First-principles data

According to r2SCAN+rVV10, NCl in P-1 has an E_form of -0.1 eV per atom.
According to BEEF-vdW, Mg3Sn2S3Te2 in R3m (remark: doubtful: it includes the strain energy of another functional's geometry) has an E_form of -0.8 eV per atom.
At the PET-MAD-S 1.6 (machine-learned potential) level, Mg2Zn3S2Te3 in R3m shows an E_form of -0.9 eV per atom.
According to PBEsol, TiRhCuSn in F-43m has an E_form of -0.5 eV per atom.